Computed values

With DFT-HSE06, we obtain for F-43m CuI(110) on P-4m2 InGaAs2(112) [zincblende (110)], fit 2 (remark: not checked against measurements) a barrier height for holes going from CuI to InGaAs₂ of -0.24 eV and a barrier height for electrons going from InGaAs₂ to CuI of 1.72 eV.